First-principles data

Calculations on the Sr_Zr–V_O pair in m-zirconium(IV) oxide (+1 charge state, spin-1/2, at the O site with 3 Zr neighbors at an average distance of 2.09 Å, near-C1 symmetry) with DD-PBE0 on HSE06 geometries (remark: this charge is never the stable one) yield a total spin-up minus spin-down population of the O atoms of 1.03 electrons, a total spin-up minus spin-down population of the Sr atoms of 0.01 electrons and a total spin-up minus spin-down population of the Zr atoms of -0.03 electrons.

With r2SCAN on HSE06 geometries, we obtain for the Zr_Y–Zr_Y pair in cubic yttrium sesquioxide (q = -1, S = 1/2, 6-fold and 6-fold coordinated Y sites with mean O–Y distances of 2.28 and 2.28 Å, approximate C1 symmetry) a total spin-up minus spin-down population of the O atoms of 0.35 electrons, a total spin-up minus spin-down population of the Y atoms of 0.20 electrons and a total spin-up minus spin-down population of the Zr atoms of 0.45 electrons.